crystal	symmetry	case	theory	result
Ti<sub>2</sub>MoN<sub>3</sub>	Immm, #71	-	vdW-DF-cx	density of electronic states g(E) within roughly 0.2 eV on either side of the Fermi level 0.471 states/eV per atom
WMoRu6	P-6m2	on the lattice of WMoCo6	GGA-PBE	density of electronic states g(E) within roughly 0.2 eV on either side of the Fermi level 0.775 states/eV per atom
CuZnO<sub>2</sub>	R-3m, #166	under 12 GPa pressure	r²SCAN	density of electronic states g(E) within roughly 0.2 eV on either side of the Fermi level 0.512 states/eV per atom; average v<sub>F</sub> 2.332 10⁵ m/s; degree of spin polarisation around E<sub>F</sub> -100 %; maximum site-projected spin moment 0.627 Bohr magnetons
NbZr<sub>2</sub>O<sub>6</sub>	I4/mmm, #139	-	GGA-PBE	density of electronic states g(E) within roughly 0.2 eV on either side of the Fermi level 0.548 states/eV per atom
VNbC2	P-6m2	-3% biaxial strain in the (0001) plane	DFT-LDA	density of electronic states g(E) within roughly 0.2 eV on either side of the Fermi level 0.583 states/eV per atom; average v<sub>F</sub> 3.506 10⁵ m/s
Zr<sub>2</sub>Ag	I4/mmm, #139	-	r²SCAN	density of electronic states g(E) within roughly 0.2 eV on either side of the Fermi level 0.526 states/eV per atom; average v<sub>F</sub> 4.376 10⁵ m/s
MnCoNiGe	F-43m, #216	with the lattice vectors of MnRhNiGe	GGA-PBEsol	density of electronic states g(E) within roughly 0.2 eV on either side of the Fermi level 0.932 states/eV per atom; average v<sub>F</sub> 2.849 10⁵ m/s; degree of spin polarisation around E<sub>F</sub> -44.05 %; maximum site-projected spin moment 3.291 Bohr magnetons
Ta	Im-3m	+1.5% biaxial strain in the (110) plane	GGA-PBEsol	density of electronic states g(E) within roughly 0.2 eV on either side of the Fermi level 1.367 states/eV per atom; average v<sub>F</sub> 5.880 10⁵ m/s; half-trace of the in-plane stress tensor (compression negative) 4.146 GPa
BaSrNb<sub>2</sub>O<sub>6</sub>	P4/mmm, #123	-	r²SCAN	density of electronic states g(E) within roughly 0.2 eV on either side of the Fermi level 0.256 states/eV per atom
ThSbSe	P4/nmm, #129	-	GGA-PBEsol	density of electronic states g(E) within roughly 0.2 eV on either side of the Fermi level 0.430 states/eV per atom; G<sub>Hill</sub> 40.25 GPa; Hill Young's modulus E<sub>H</sub> 104.7 GPa; C<sub>11</sub> 128.6 GPa; C<sub>12</sub> 89.28 GPa; C<sub>13</sub> 49.68 GPa
NbWS3Se	P3m1	-1% biaxial strain in the (0001) plane	PBE+D3(BJ)	density of electronic states g(E) within roughly 0.2 eV on either side of the Fermi level 0.456 states/eV per atom; energy difference ΔE with respect to the unstrained lattice 3.355 meV per atom; half-trace of the in-plane stress tensor (compression negative) -2.613 GPa
A15 V<sub>3</sub>Ge	Pm-3n, #223	with the lattice vectors of V<sub>3</sub>Si	DFT-LDA	density of electronic states g(E) within roughly 0.2 eV on either side of the Fermi level 1.536 states/eV per atom; maximum site-projected spin moment 0.001 Bohr magnetons